First-principles data

With r²SCAN, we obtain for HfZnIn (No. 187) a calculated band gap of 0.00 eV.

With r²SCAN, we obtain for Ce<sub>2</sub>NpN<sub>2</sub>Se<sub>2</sub> (No. 12) a calculated band gap of 0.00 eV.

With HSE06, we obtain for K<sub>3</sub>Sm<sub>3</sub>ThSe<sub>8</sub> (No. 166) (remark: 4f levels left out) a calculated band gap of 2.74 eV.

With HSE06, we obtain for Rb2WOCl5 (I4mm) a calculated band gap of 2.72 eV.

Calculations on TmWO<sub>4</sub>Br (No. 2) with r²SCAN (remark: 4f levels left out) yield a calculated band gap of 2.91 eV.

With HSE06, we obtain for cubic lithium iodide a calculated band gap of 5.31 eV. As measured, LiI (Fm-3m) has a band gap of 5.9 eV.

With HSE06, we obtain for LuCuSeS (P3m1) a calculated band gap of 2.27 eV.

With r²SCAN, we obtain for antiperovskite Y<sub>3</sub>TlC (No. 221) a calculated band gap of 0.00 eV.

Calculations on In5AtBr4 (C2/m) with HSE06 yield a calculated band gap of 1.12 eV.

With r²SCAN, we obtain for Zr<sub>3</sub>CoNiIrAl<sub>3</sub> (No. 174) a calculated band gap of 0.00 eV.

With r²SCAN+rVV10, we obtain for KHBr<sub>3</sub> (No. 14) a calculated band gap of 0.05 eV.

Calculations on SrTi(AsO<sub>4</sub>)<sub>2</sub> (No. 12) with HSE06 yield a calculated band gap of 4.16 eV.

With r²SCAN+rVV10, we obtain for Cs<sub>6</sub>GaBi<sub>3</sub> (No. 11) a calculated band gap of 0.54 eV.

With r²SCAN, we obtain for KCaLaH<sub>6</sub> (No. 174) a calculated band gap of 3.51 eV.

With HSE06, we obtain for BaLu2O4 (Pnma) a calculated band gap of 4.69 eV.

Calculations on KNa<sub>3</sub>Au<sub>2</sub>Sb<sub>2</sub> (No. 6) with HSE06 yield a calculated band gap of 0.77 eV.

Calculations on Ca<sub>2</sub>NiVO<sub>6</sub> (No. 11) with HSE06 yield a calculated band gap of 0.08 eV.

Calculations on Fr<sub>2</sub>YCuBr<sub>6</sub> (No. 225) with HSE06 yield a calculated band gap of 4.09 eV.

With r²SCAN, we obtain for LiCe<sub>2</sub>CuO<sub>2</sub>Te<sub>2</sub> (No. 115) a calculated band gap of 0.74 eV.

Calculations on RaSrCaSeO<sub>6</sub> (No. 216) with HSE06 yield a calculated band gap of 4.25 eV.

Calculations on BiIn<sub>2</sub>RuO<sub>8</sub> (No. 65) with r²SCAN yield a calculated band gap of 0.26 eV.

Calculations on NbVCo<sub>6</sub> (No. 160) with r²SCAN yield a calculated band gap of 0.00 eV.

With HSE06, we obtain for LiIn(CO<sub>3</sub>)<sub>2</sub> (No. 148) a calculated band gap of 5.41 eV.

With HSE06, we obtain for C<sub>30</sub>H<sub>14</sub>CuF<sub>8</sub>O<sub>4</sub> (No. 2) a calculated band gap of 3.73 eV.